First-principles data

- hexagonal Ga₆Rh₄Sr (P6̄m2, No. 187): r²SCAN hyperbolic window width ΔE 0.00 eV, CIELAB chroma C*ab 3, CIELAB L* 82, CIELAB red–green component 2, b* (yellowness/blueness) 3, lowest plasma energy Ep over electric-field directions 3.29 eV
- rhombohedral MoTiNa₂O₆ (R3, No. 146): HSE06 mean atomic volume 12.2 Å3/atom
- rhombohedral RbGeBr₃ (R3c, No. 161): r²SCAN formation energy -1.18 eV per atom
- orthorhombic PdY₃H₅ (Pmmm, No. 47): a learned potential, on a structure that the potential relaxed and DFT didn't volume after relaxation with a machine-learning interatomic potential instead of DFT 12.53 Å3/atom, MLIP formation energy (MLIP-relaxed structure, no DFT relaxation) -0.742 eV per atom, energy relative to competing phases from a machine-learning potential, on a geometry optimized with the potential but not with DFT 66 meV per atom
- tetragonal perovskite TiPbO₃: a calculation of effective masses (r2SCAN on HSE06's structure, without spin-orbit coupling) highest hole effective mass in any crystal direction 1.03 mₑ, VB1–VB2 splitting at the VBM 2.45 eV, smallest vertical gap to the next band up among states near the conduction band edge 0.88 eV, smallest separation ΔE_min to the next band for near-edge hole states 2.17 eV
- rhombohedral IrTe (R3̄m, No. 166): r²SCAN formation energy 0.08 eV per atom
- cubic SnRh (P2₁3, No. 198): PBEsol electron-phonon resistivity at 300 K 47.8 μΩ cm
- rhombohedral Sn₃Cu₂PbS₈ (R3̄m, No. 166): r²SCAN mean atomic volume 24.6 Å3/atom
- rhombohedral IrLi₄H₃ (R3̄m, No. 166): r²SCAN mean atomic volume 8.9 Å3/atom
- tetragonal CuPN₂ (I4̄2d, No. 122): HSE06 theoretical smallest direct band-gap energy Eg,dir 3.64 eV
- B1 CdTe: r2SCAN+rVV10 photon-energy span of the optically clear window above the lowest-lying plasmon mode 0.94 eV, hyperbolic window width ΔE 0.00 eV, CIELAB chroma C*ab 5, CIELAB L* 70, CIELAB red–green component 0.00, b* (yellowness/blueness) -5
- rhombohedral IrTe₆Br₃ (R3̄c, No. 167): r2SCAN+D4 mean atomic volume 31.4 Å3/atom